First-principles data

In3Sc in #139 (at the lattice parameters of YIn3) was studied in DFT (r2SCAN), where its N(E) within ~0.2 eV of E_F equals 0.561 states/eV per atom, its Fermi velocity averaged over the Fermi surface equals 7.087 10⁵ m/s, its directionally averaged bare plasma frequency equals 5.797 eV, its unscreened plasma energy in the basal plane equals 5.644 eV, its c-axis Drude plasma frequency equals 6.093 eV and its ⟨ρλ⟩ (orientational average) equals 11.28 10⁻¹⁶ Ω m².
Ge2Sn in #119 was studied in DFT (r2SCAN), where its N(E) within ~0.2 eV of E_F equals 0.030 states/eV per atom.
Rh3La2Ge in #166 (biaxial ε_∥ = -4.5%, (0001) plane) was studied in DFT-PBEsol, where its N(E) within ~0.2 eV of E_F equals 0.607 states/eV per atom, its elastic strain energy equals 55.75 meV/atom and its average in-plane normal stress (+ tensile, − compressive) equals -11.45 GPa.
Within DFT (LDA), V2CGe in #166 is found to have a N(E) within ~0.2 eV of E_F of 0.941 states/eV per atom and a Fermi velocity averaged over the Fermi surface of 3.247 10⁵ m/s.
Within DFT-PBEsol, α-Sn in #227 (uniaxially strained by -3% along [110]) is found to have a N(E) within ~0.2 eV of E_F of 0.076 states/eV per atom, an elastic strain energy of 5.220 meV/atom and an axial stress under uniaxial loading (tensile positive) of -1.593 GPa.
Within DFT-PBEsol, TiHf3CN3 in #47 is found to have a N(E) within ~0.2 eV of E_F of 0.353 states/eV per atom, a modulus of rigidity (Hill average) of 190.3 GPa, a polycrystalline Young's modulus (Hill) of 465.0 GPa, a VRH Poisson's ratio of 0.222, an isotropic aggregate V_P of 6.690 km s⁻¹ and a transverse sound velocity v_t of the polycrystalline aggregate of 4.000 km s⁻¹.
Within AM05, BaSbAs in #156 is found to have a N(E) within ~0.2 eV of E_F of 0.206 states/eV per atom.
Ti2AlN in P63/mmc (-1% biaxial strain in the (0001) plane) was studied in hybrid DFT (HSE06), where its N(E) within ~0.2 eV of E_F equals 0.344 states/eV per atom, its elastic strain energy equals 3.013 meV/atom and its average in-plane normal stress (+ tensile, − compressive) equals -3.854 GPa.
Within HSE03, YPd in Cmcm (-1.2% uniaxial strain along [010]) is found to have a N(E) within ~0.2 eV of E_F of 0.575 states/eV per atom, a Fermi velocity averaged over the Fermi surface of 5.258 10⁵ m/s, an elastic strain energy of 0.816 meV/atom and an axial stress under uniaxial loading (tensile positive) of -0.954 GPa.
Within WC, anti-ThCr2Si2-type BiLa2O2 is found to have a N(E) within ~0.2 eV of E_F of 0.158 states/eV per atom.
Zn4AuZr in #191 was studied in r2SCAN+SOC, where its N(E) within ~0.2 eV of E_F equals 0.384 states/eV per atom.
Within DFT (LDA), TiSnGe2Te2 in #99 (uniaxially strained by +1.2% along [001]) is found to have a N(E) within ~0.2 eV of E_F of 0.440 states/eV per atom, an elastic strain energy of 0.657 meV/atom and an axial stress under uniaxial loading (tensile positive) of 0.753 GPa.
BiMg2S in #166 was studied in r2SCAN+rVV10, where its N(E) within ~0.2 eV of E_F equals 0.212 states/eV per atom and its Fermi velocity averaged over the Fermi surface equals 9.321 10⁵ m/s.
Within DFT (LDA), LuZr3 in Pmm2 (remark: doubtful: the average over energy may be far from the value at the Fermi level itself, and can even change the other way) is found to have a N(E) within ~0.2 eV of E_F of 0.952 states/eV per atom and a Fermi velocity averaged over the Fermi surface of 2.553 10⁵ m/s.
Within optB86b-vdW, ScY3Mg2 in #123 is found to have a N(E) within ~0.2 eV of E_F of 1.537 states/eV per atom.
Within r2SCAN+rVV10, GaNiFe2 inverse Heusler alloy (at the lattice parameters of Fe2NiSi) is found to have a N(E) within ~0.2 eV of E_F of 0.372 states/eV per atom, a Fermi velocity averaged over the Fermi surface of 5.181 10⁵ m/s, a spin polarisation of the electronic states near the Fermi level of -0.91 % and a largest single-site spin moment (m_max) of 2.825 μB.